Computed values

Zr2IrAu (space group Pmc21) by AM05 -> density of states within about 0.2 eV of the Fermi level 0.639 states/eV per atom
LaOSe₂Te (space group P4/nmm, #129), (001) biaxial strain, ε∥ = +2.25%, ε⊥ = 0 by MACE-MPA-0 (machine-learned potential) -> energy relative to the unstrained cell 12.90 meV/atom, mean in-plane stress, positive in tension 3.587 GPa
CrNi₂Sn (space group Pm-3m, #221) by MS-PBEl (remark: not the ground state) -> net magnetic moment 0.65 μB per atom
S₂Se₆VW₃ (space group P-6m2, #187) by rev-vdW-DF2 -> density of states within about 0.4 eV of the Fermi level 0.146 states/eV per atom, spin polarisation near the Fermi level -6.75 %, largest spin moment on one atom 0.816 μB